Within PBEsol, RuGdGe₂ (P2₁/m) is found to have a mean bond length between the Gd site and its 15 nearest neighbours of 3.285 angstrom. Within PBEsol, Co₂Gd₂Mg₃ (C2/m) is found to have a mean bond length between the Gd site and its 15 nearest neighbours of 3.239 angstrom.